Computed values

* Cs$_2$HgNpCl$_6$ (space group Pmmn): r2SCAN+rVV10 mean Bader effective charge Q$_B$ of Cs 0.89 e, mean Bader effective charge Q$_B$ of Hg 0.03 e, mean Bader effective charge Q$_B$ of Np 2.29 e, mean Bader effective charge Q$_B$ of Cl -0.68 e
* CsBa$_2$MoF$_8$ (space group P2/m): r2SCAN+U shifted to the HSE06 gap RI (long-wavelength limit) 1.57, electronic dielectric constant 2.47, refractive index at a wavelength of 589 nm 1.58, long-wavelength Δn 0.033, Δn(589 nm) 0.035, constringence 62
* Zr$_6$PdAl$_2$ (space group P-62m): r²SCAN Fermi-level density of states 0.99 per eV per atom
* Y$_8$GeSe$_3$S$_3$ (space group R-3m): r²SCAN Fermi-level density of states 0.37 per eV per atom